DFT results

[r2SCAN] Cl at the Σ5 (310)[001] symmetric tilt grain boundary in fcc Rh, substituting on the most compressed Rh site, one solute atom per 0.91 nm² (remark: this method missed its lab check): ΔE_seg (bulk Rh substitutional reference, negative = exothermic segregation) = -0.01 eV